## TiGe [P213], on the lattice of CrGe
HSE06 results
remark: without LO-TO splitting
ω_max(Γ): 385 cm⁻¹

## AlTl₄AgSe₈ [P4̄2m, tetragonal]
r2SCAN results
calculated band gap Eg: 0.16 eV

## HgMgGe₂As₄ [I4̄, tetragonal]
r2SCAN results
directionally averaged hole effective mass (harmonic mean): 0.080 m_0
maximum phonon frequency at Γ (simulation cell): 296.4 cm⁻¹

## TiZrHfS₆ [P3m1, trigonal], -0.75% uniaxial strain along [11-20]
rVV10 results
average transverse strain: 0.141 %

## InPtPdTi [F4̄3m, cubic]
PET-OMat-S (machine-learned potential) results
formation energy: -0.65 eV atom⁻¹

## AuAlS2 [R-3m]
r²SCAN+D4 results
me*: 0.32 m_0

## GaAlIn₂O₄ [C2, monoclinic]
HSE06 results
remark: doubtful: it includes the strain energy of another functional's geometry
formation energy: -1.62 eV atom⁻¹

## Nb₂TiZrN₂ [Pm, monoclinic]
HSE06 results
average DOS within approximately ±0.2 eV of the Fermi level: 0.260 states/eV per atom

## GaYMgO₄ [Imma, orthorhombic], on the lattice of MgScGaO4
HSE06 results
calculated band gap Eg: 4.90 eV

## Ge₂STe₂Se [Cm, monoclinic]
rVV10 results
density: 4.456 g cm⁻³
average nearest-neighbor distance: 2.442 Å
a-axis lattice constant: 11.48 Å
cell parameter along the b axis: 6.329 Å
c lattice constant: 6.156 Å
lattice angle β of the conventional cell: 121.5 deg

## AuAgCa₂O₄ [C2/m, monoclinic]
CAM-B3LYP results
elastic Debye temperature θD: 362.1 K

## HfBaP₂O₈ [C2/m, monoclinic]
r2SCAN results
formation energy: -3.10 eV atom⁻¹